First-principles data

Compound, Case, Method, Remark, Relaxed d_min(vac–Zr) [Å], Relaxed d_min(vac–O) [Å], Relaxed d_min(vac–Hf) [Å]
ferroelectric orthorhombic (Pca2_1) Hf0.5Zr0.5O2(111) sandwiched between short-circuited Ir(111) electrodes, "6 cation planes thick, ordered alloy, fcc Ir strained to fit the film, abrupt single-domain model, polarization counted from cubic fluorite, polarized from bottom to top, with one O vacancy just above cation plane 1 from the bottom (by its place in the cubic fluorite), on a site that is fourfold in the bulk, one per 45 Å², neutral cell", r2SCAN+rVV10, not checked against measurements, 2.19, 2.00, 2.29